{"compound": "low-density a-InGaZnO4 (ρ = 5.53 g/cm³)", "system": "Zn atom (bonded to 4 O at 1.96 to 2.06 Å), defect-free, quenched sample 4", "method": "LAK on r²SCAN geometries", "remark": "such values missed their lab check; a learned potential made the glass", "⁶⁷Zn NQCC (C_Q) [MHz]": 29.9}